DFT results

optB88-vdW predicts that a (11-20)-oriented surface of rhombohedral SrHfSbBi in R3m (t_film = 8.5 Å) has a conduction band minimum below the vacuum level of 3.8 eV.
PBE gives a (110)-oriented surface of orthorhombic TiVGe2Si2 in F222 (t_film = 4.2 Å) a mean density of states in a window of roughly ±0.2 eV centred on EF of 0.621 states/eV per atom.
HSE06 predicts that a (010)-oriented surface of orthorhombic KScBr4 in Cmmm (t_film = 21.2 Å) has a conduction band minimum below the vacuum level of 3.8 eV.
PBE+D3(BJ) predicts that a neutral carbon interstitial in hexagonal SnC in P63mc (36-atom simulation cell) has a net spin magnetisation per cell of 1.944 μB and a max. atomic spin moment ms of 0.686 μB.
PET-MAD-S 1.6 (machine-learned potential) predicts that a (11-20)-oriented surface of rhombohedral ScInN2 in R-3m (t_film = 4.9 Å) has a surface energy of 2.5 J m⁻².
r²SCAN gives monoclinic LiCoF4 in P21/c (remark: not the ground state) a separation of the closest pair of atoms of 1.821 Å.
PBEsol gives an isolated sheet of trigonal ZrAsBr in P3m1 (3L) (remark: doubtful) a conduction band minimum below the vacuum level of 5.7 eV.
RPBE gives orthorhombic YIn3N4 in Pmmm a mean density of states in a window of roughly ±0.4 eV centred on EF of 0.023 states/eV per atom.